First-principles data

[DFT (r2SCAN)] rhombohedral Zr₆Pd₁₆Si₇ (R3m): net magnetization = 0.00 μB/atom
[optB86b-vdW] InSi4S (R-3m): net magnetization = 0.00 μB/atom
[DFT (r2SCAN)] hexagonal SiO₂ (P6₂22): net magnetization = 0.00 μB/atom
[DFT (r2SCAN)] hexagonal CsNb₇W₂Si₁₈N₃₆ (P6̄m2): net magnetization = 0.00 μB/atom